First-principles data

Calculations on rhombohedral KBOC (K$_{3}$B$_{6}$O$_{10}$Cl) in R3m, rhombohedral with B3LYP yield an E$_{form}$ of -2.59 eV atom⁻¹.